We ran rev-vdW-DF2 on CHC adsorbed on C54-TiSi2(111) with Si termination (remark: this method missed its lab check) and found that its formation energy relative to CH4(g) and H2(g) is 2.88 eV.
We ran r²SCAN with spin–orbit coupling on SrPb3 (Pm-3m) (r2SCAN lattice parameters and atomic positions) (remark: the lattice has imaginary phonons at 295 K in one or more functionals) and found that its average Fermi velocity is 7.07 ×10⁵ m/s.
We ran r²SCAN on r²SCAN+rVV10 geometries on a C atom (in C6H14NSi; bonded to 2 H, N and C; one of 2 alike) of the adsorbed product of the step O-H* + SiMe3(NC4H8) → O-SiMe2(NC4H8)* + CH4 on amorphous SiO2 with 4.1 OH groups/nm² (adsorbed at an areal density of 0.69/nm²) (remark: one small patch, and a learned potential made the glass; the surface is metastable, as it has a lower form; the product may have lower forms) and found that its Bader atomic charge q(C) in the electronic ground state is 0.30 e, its Bader atomic charge q(C) in the core-hole final state, hole charge counted is -0.78 e, its extra electrons in the adsorbate's Bader volumes with the core hole relative to the ground state (overestimate of charge transfer) is 0.08 and its spread of the C 1s initial-state shifts across like atoms (highest minus lowest) is 0.13 eV.
When Co(CH2CHCH)(CO)3 adsorbed on (100)-oriented CoSi with Co/Si termination after predeposition of 14.1 Si atoms/nm² (slab cell with a surface area of 1.56 nm²) is calculated with RPBE//rev-vdW-DF2 (remark: the same calculation in rev-vdW-DF2 missed its lab check on clean surfaces; the surface itself rearranges; an adsorbed state may be short-lived), the formation energy ΔE_f with respect to solid cobalt and gaseous CH4, H2O and H2 is 10.53 eV and the weakening of adsorption relative to the clean surface (positive if weaker) is 1.15 eV.
We ran HSE06 on r²SCAN geometries on an O atom (bonded to 3 In and 1 Zn; 3.20 Å from the defect) at interstitial H (charge +1; as a hydroxyl; nearest metals Ga at 2.5 Å, In at 2.5 Å, In at 2.5 Å, Zn at 2.7 Å and In at 3.3 Å) in amorphous In-Ga-Zn oxide (In:Ga:Zn = 4:1:1) (remark: such values missed their lab check; a learned potential made the glass) and found that its ¹⁷O QCC (C_Q) is -1.32 MHz.
When an interstitial lithium atom in monoclinic HfO2 (charge state +1, C1 symmetry) is calculated with RPBE at r²SCAN's lattice, the average distance between the defect Li atom and 2 neighboring O atoms is 1.848 Å.
We ran r²SCAN-D4//ωB97X-D3(BJ) on the gas-phase dissociative ionization e⁻ + Ir(CO)(PMe3) → Ir(CO)⁺ + PMe3 + 2 e⁻ (remark: not checked against measurements) and found that its thermochemical threshold E_th(0 K) is 11.14 eV.
When a free-standing ZrO2 slab (parent phase: monoclinic P21/c, orientation: (110), cation layers: 8) (ε_∥ = +3% (biaxial), no surface passivation) is calculated with r²SCAN on r²SCAN+rVV10 geometries (remark: not checked against measurements), the surface formation energy (mean of both faces, relative to the equally strained crystal) is 1.40 J/m², the E − E_bulk(monoclinic P21/c, unstrained) is 495.3 meV per cation, the E_bulk(parent crystal, same strain) − E_bulk(monoclinic P21/c, unstrained) is 48.9 meV per cation and the abs(E_vac(top face) − E_vac(bottom face)) is 0.00 eV.
We ran PBEsol on the polar Pca2₁ phase of ZrO2 with 6.25 cat.% Lu and 6.25 cat.% Ta (0 GPa, Zr28Lu2Ta2O64 quasirandom supercell, single configuration) (remark: not checked against measurements) and found that its calculated band gap (counting any defect levels) is 3.63 eV.
When gaseous MoCpH(CO) (name: carbonyl(cyclopentadienyl)hydridomolybdenum) is calculated with ωB97M-V without VV10//ωB97X-D3(BJ), the μ_tot is 4.08 D.
We ran LAK + Boltzmann transport with a constant relaxation time on Ca6Ag16N (Im-3m) (r2SCAN lattice parameters and atomic positions) (remark: the same calculation in r2SCAN missed its lab check on Hall coefficients for a constant mean free path; the mean Hall coefficient's sign depends on the scattering that is assumed) and found that its ordinary low-field Hall coefficient R_H at 295 K (negative for electrons) is -0.063 ×10⁻¹⁰ m³/C.
When the aqueous cleavage of the Zr-O bond of ZrF3-OZr(OH)3 (a cluster model of ZrO2) by H3PO4 (3 further explicit waters, etchant at 1 mol/L, a path on which the metal first binds the new group) is calculated with LC-ωPBE-D3(BJ)/SMD//B3LYP-D4 (remark: this method missed its lab check; includes the metal's uptake of water; the metal may hold too few waters; forms with a further bridge, which can be much lower, were left out), the free energy of the pre-reaction complex with respect to the isolated reactants at 25 °C is -92.5 kJ/mol, the ΔG_TS1 relative to the sum of the isolated reactants (Zr–O bond making, T = 25 °C) is -71.9 kJ/mol, the ΔG(INT1) at 25 °C relative to separated reactants (scissile bond intact, incoming non-water ligand coordinated to the metal) is -129.4 kJ/mol, the ΔG(TS2, 2 H transfers) vs. separated reactants at 25 °C is -95.2 kJ/mol, the Gibbs energy of the 2nd intermediate with respect to the infinitely separated reactants at 25 °C (bond retained, new group other than water coordinated to the metal) is -132.7 kJ/mol and the ΔG‡ for Zr-O bond formation via TS3 measured from the separated reactants at 25 °C is -98.5 kJ/mol.
When wurtzite Al0.75Sc0.25N with oxygen substituted on 12.5% of anion sites and a compensating cation-vacancy concentration of 4.17% of cation sites (0 GPa, Al34Sc12N42O6 quasirandom supercell, single configuration) is calculated with HSE06 (remark: this method missed its lab check), the calculated band gap (counting any defect levels) is 4.21 eV.
When slip by 1/3[2-1-10] on (0001) in GaAs (P63mc) (in the shuffle set) is calculated with r2SCAN (remark: not checked against measurements), the γ_us (normal relaxation only) is 1362 mJ/m², the position of the unstable stacking fault as a fraction of the slip vector (normal relaxation only) is 0.5 and the maximum restoring stress, relaxation along the plane normal only is 11.42 GPa.
We ran HSE06-D3(BJ)//r²SCAN+rVV10 on MoO2Cl2 adsorbed on a full inhibitor layer of acetic acid (bound by AcOH + OH* → C2H3O2* + H2O; 5.4 per nm²), less one molecule per cell, on amorphous Al2O3 with 7.2 OH per nm² (1.11 nm² cell) (remark: not checked against measurements; one patch of a glass that a learned potential made; the reference layer relaxed to a lower form; the slab has a lower form) and found that its molecular E_ads, negative for exothermic adsorption is -1.22 eV.
We ran scalar-relativistic Hartree-Fock on an isolated pair of neutral Li and B atoms (lowest electronic state found, relative to the separate atoms) (remark: not checked against measurements) and found that its interaction energy at a separation of 0.05 Å is 3296.7 eV, its interaction energy at a separation of 0.07 Å is 2138.9 eV, its interaction energy at a separation of 0.1 Å is 1316.6 eV, its interaction energy at a separation of 0.125 Å is 957.3 eV, its interaction energy at a separation of 0.15 Å is 729.8 eV and its interaction energy at a separation of 0.2 Å is 460.8 eV.